{"compound": "(112̄0) ZnFrAs surface", "space_group": "P6̄m2", "system": "8.5 Å thick film", "method": "r2SCAN meta-GGA", "calculated band gap [eV]": 1.29}
{"compound": "VHf₄C₅", "space_group": "R3̄m", "system": "neutral C vacancy defect (Va_{C}) (site 1 of 3), supercell of 30 atoms", "method": "vdW-DF2", "density of states within about 0.4 eV of the Fermi level [states/eV per atom]": 0.241}
{"compound": "KIrS2", "system": "(11-20) film, about 11 Å thick (on the ordered crystal's own axes)", "method": "DFT-LDA", "ionization potential [eV]": 3.64}
{"compound": "(010) BiY₂SbO₈ surface", "space_group": "Cmmm", "system": "10.8 Å thick film", "method": "DFT (PBEsol)", "surface energy [J/m²]": 0.68}
{"compound": "AgNi2GaF8", "space_group": "Cmmm", "system": "(100) surface, 10.0 Å film", "method": "HSE06 hybrid DFT", "largest spin moment on one atom [μB]": 1.811}
{"compound": "Sr4Ca3", "system": "(110) film, about 10 Å thick ({110} on the underlying cubic axes), with Y for the outermost Ca", "method": "vdW-DF-cx", "density of states within about 0.2 eV of the Fermi level [states/eV per atom]": 1.507}
{"compound": "ordered Hg₀.₇₅Zn₀.₂₅Te", "space_group": "I4̄2m", "method": "HSE06 hybrid DFT", "calculated band gap [eV]": 0.41}
{"compound": "Mn₂NbHf", "space_group": "P4/mmm", "system": "Zr on the Nb site (Zr_{Nb}), 1 in every 8 substituted", "method": "r2SCAN+rVV10", "remark": "doubtful: it includes the strain energy of another functional's geometry", "substitution energy [eV]": 0.42}